Computed values

Q: What does HSE06 give for the H_{i}–V_{O} center in monoclinic indium gallium zinc oxide (InGaZnO4) [P2/m] (cation-ordered structure, O site coordinated by 1 Ga + 3 In, average distance 2.15 Å, total magnetic moment 0 μB for q = +3 and 1 μB for q = +2, metastable configuration for q = +2) (remark: one charge is never the lowest (negative U); the pair isn't bound at some charges; an unsure charge correction)?
A: The mass-weighted lattice relaxation ΔQ between the +3 and +2 charge states is 3.60 amu^½ Å and the largest shift in atomic position between the relaxed +3 and +2 charge states is 0.26 Å.

Task: estimate the HISS result for Ru_{i} in baddeleyite-type hafnium dioxide (net magnetization 0 μB (q = 0), 1 μB (q = -1), metastable geometry for q = -1) (remark: one charge is never the lowest (negative U)).
Answer: mass-weighted lattice relaxation ΔQ between the 0 and -1 charge states 1.80 amu^½ Å and largest shift in atomic position between the relaxed 0 and -1 charge states 0.09 Å

Q: What does DD-r2SCAN give for the F_{i}–V_{Si} center in diamond cubic elemental silicon [Fd-3m] (spin magnetic moments of 1 and 2 μB in charge states 0 and -1, respectively) (remark: the spin is unsure)?
A: The mass-weighted lattice relaxation ΔQ between the 0 and -1 charge states is 2.82 amu^½ Å and the largest shift in atomic position between the relaxed 0 and -1 charge states is 0.24 Å.

Q: What does DD-r2SCAN give for interstitial C in alpha-Al2O3 [R-3c] (net spin 0 μB at charge +2 and 1 μB at charge +1, in a metastable form at charge +2) (remark: the same atoms are lower as another defect; one charge is never the lowest (negative U))?
A: The mass-weighted lattice relaxation ΔQ between the +2 and +1 charge states is 3.37 amu^½ Å and the largest shift in atomic position between the relaxed +2 and +1 charge states is 0.54 Å.